Simulation summary

| compound | space group | method | result |
|---|---|---|---|
| orthorhombic Br4 In3 Tl1 | No. 59 | r²SCAN, averaged at 300 K | mean hole mass 0.36 mₑ |
| perovskite BaZrS₃ | - | r²SCAN+rVV10, averaged at 300 K | mean hole mass 1.68 mₑ |
| rhombohedral Ba8 Hf1 O24 Sn7 | No. 166 | r²SCAN, averaged at 300 K | mean hole mass 2.22 mₑ |
| orthorhombic Cu1 K1 Se3 Zr1 | No. 65 | a calculation of effective masses (r²SCAN on HSE06's structure, without spin-orbit coupling) | mean hole mass 0.50 mₑ; density-of-states mass of the electrons 0.79 mₑ; electron mass in the lightest direction 0.27 mₑ; electron mass in the heaviest direction 5.02 mₑ; electrons' distance to the next band at their edge 0.37 eV; density-of-states mass of the holes 1.56 mₑ |
| Cs2PbSnBr6 | Fm-3m | r²SCAN+rVV10, averaged at 300 K | mean hole mass 0.12 mₑ |
| orthorhombic Cu1 La1 S3 Sr1 | No. 62 | a calculation of effective masses (r²SCAN on HSE06's structure, without spin-orbit coupling) | mean hole mass 1.11 mₑ; density-of-states mass of the electrons 1.42 mₑ; electron mass in the lightest direction 0.55 mₑ; electron mass in the heaviest direction 2.26 mₑ; electrons' distance to the next band at their edge 0.51 eV; density-of-states mass of the holes 1.05 mₑ |
| Ra2HfO4 | I4/mmm | a calculation of effective masses (r²SCAN on HSE06's structure, without spin-orbit coupling) | mean hole mass 1.40 mₑ; density-of-states mass of the electrons 0.57 mₑ; electron mass in the lightest direction 0.47 mₑ; electron mass in the heaviest direction 0.87 mₑ; electrons' distance to the next band at their edge 0.17 eV; density-of-states mass of the holes 3.71 mₑ |
| cubic Br6 Cs2 Ni1 V1 | No. 225 | r²SCAN+U+rVV10, averaged at 300 K | mean hole mass 3.47 mₑ |
| MgAl2O4 spinel | Fd-3m | a calculation of effective masses (r²SCAN on HSE06's structure, without spin-orbit coupling) | mean hole mass 3.81 mₑ; density-of-states mass of the electrons 0.40 mₑ; electron mass in the lightest direction 0.40 mₑ; electron mass in the heaviest direction 0.40 mₑ; electrons' distance to the next band at their edge 2.87 eV; density-of-states mass of the holes 16.23 mₑ |
| rhombohedral I2 Zr1 | No. 160 | r²SCAN+rVV10, averaged at 300 K | mean hole mass 0.616 mₑ |
| LiGa3Sb2Se2 | P-4m2 | r²SCAN, averaged at 300 K | mean hole mass 0.41 mₑ |
| tetragonal Be1 K1 Sb1 | No. 129 | a calculation of effective masses (r²SCAN on HSE06's structure, without spin-orbit coupling) | mean hole mass 0.33 mₑ; density-of-states mass of the electrons 0.60 mₑ; electron mass in the lightest direction 0.23 mₑ; electron mass in the heaviest direction 5.80 mₑ; electrons' distance to the next band at their edge 1.15 eV; density-of-states mass of the holes 1.88 mₑ |